Computed values

With PBE0-D3(BJ)//ωB97X-D3(BJ), we obtain for the gas-phase dissociation ZnEtPh → ZnPh + C2H5 (remark: not checked against measurements) a bond dissociation energy at 0 K of 2.74 eV.
With r2SCAN on r2SCAN+rVV10 geometries, we obtain for a C atom (bonded to 3 H and C) of intact adsorbed acetic acid on aminated monoclinic HfO2(001), with 3.8 bridging NH2 and 3.8 bridging OH per nm² (coverage 0.95 per nm²) (remark: the surface is metastable, as it has a lower form; at best metastable, as a reacted form is lower; a bond of the surface opens) a Bader charge of C (ground state) of -0.02 e, a Bader charge of C (with the core hole, counting its charge) of -1.08 e and an adsorbate's gain of Bader electrons with the core hole (which overstates the charge transfer) of 0.22.
Calculations on the Σ5 (310)[001] symmetric tilt coincidence-site-lattice boundary in CsCl-type RuAl with Ag occupying the Al site (substituting for Al 2.5 Å from the boundary plane, one solute atom per 0.84 nm²) with r²SCAN (remark: not checked against measurements) yield a segregation energy from a substitutional site in bulk RuAl (negative if bound) of 0.12 eV.
Calculations on an O atom (bonded to 1 In, 1 Ga and 2 Zn; 3.19 Å from the defect) at an O vacancy (charge +2; the missing O was bonded to 1 In, 1 Ga and 1 Zn; nearest metals In at 2.5 Å, Zn at 2.7 Å, Ga at 2.8 Å, Zn at 3.0 Å and In at 3.1 Å) in a-InGaZnO₄ at a low density of 5.24 g/cm³ with HSE06 on r2SCAN geometries (remark: such values missed their lab check; a learned potential made the glass; the sign means little, as η is near 1) yield a quadrupole coupling C_Q of ¹⁷O of 1.71 MHz.
With TASK on r2SCAN+rVV10 geometries, we obtain for a RhAl/ZrO₂/RhAl capacitor (polar Pca2_1 (001) film, (110) electrodes, short-circuited) (8 cation planes thick, CsCl-type RhAl strained to fit the film, abrupt single-domain model, polarization counted from cubic fluorite) (remark: the same calculation in r2SCAN+rVV10 missed its lab check; includes any change in the interface's bonding) a change in the electron barrier on polarization switching (pointing away from the electrode minus toward it) of -0.29 eV.
With scalar-relativistic CCSD(T), we obtain for an isolated pair of neutral S and Co atoms (lowest electronic state found, head-on collision, by centre-of-mass energy) (remark: not checked against measurements; less sure, as one determinant describes the pair poorly) a distance of closest approach (at 3000 eV) of 0.3152 Å.
Calculations on an isolated pair of neutral Cl and I atoms (lowest electronic state found, head-on collision, by centre-of-mass energy) with scalar-relativistic ωB97M-V (remark: not checked against measurements) yield a distance of closest approach (at 1000 eV) of 0.592 Å and a distance of closest approach (at 3000 eV) of 0.398 Å.
Calculations on wurtzite AlN with Sc on 50% of the cation sites, with the dopants confined to every second basal plane (stress-free, Al24Sc24N48 cell, single domain) with HSE yield a piezoelectric constant d31 of -8.0 pm/V and a piezoelectric constant d15 of -3.8 pm/V.